Simulation summary

amorphous SiO2 with 4.1×10¹⁴ OH/cm², reaction O-H* + O-Hf(MeCp)2(OMe)* → (O)2Hf(MeCp)2* + MeOH (later ligand exchange; following O-H* + Hf(MeCp)2Me(OMe) → O-Hf(MeCp)2(OMe)* + CH4; the grafted Hf is bonded to one O of the surface), 1.45 nm² cell; RPBE//r²SCAN+rVV10 (remark: r2SCAN+rVV10 missed its lab check on barriers; one patch of a glass that a learned potential made); E_act: 1.19 eV; reverse barrier height with respect to the products in their adsorbed state: 0.24 eV; overall activation energy, largest rise from any state to a later one, with desorption included: 1.19 eV
otherwise H-passivated Si(001) 2×1 strained −1.5% in plane, reaction Cl* + H* → HCl(g) (recombinative desorption) with one atom from each of two neighbouring top atoms that aren't dimerised (SiH-Cl and SiH-H), 2.29 nm² cell; rev-vdW-DF2//r²SCAN+rVV10 (remark: r2SCAN+rVV10 missed its lab check on barriers; a lower path may exist); E_act: 1.93 eV; reverse barrier height with respect to the products in their adsorbed state: 1.21 eV